## FeRu2Si in #225, double counting: fixed, kelvin: 600
PBEsol+DMFT at 600 K with a fixed double counting, paramagnetic results
paramagnet's gap by DMFT: 0.0 eV
paramagnet's largest lasting local moment along one axis by DMFT: 2.7 μB
largest instantaneous local moment along one axis by DMFT: 2.88 μB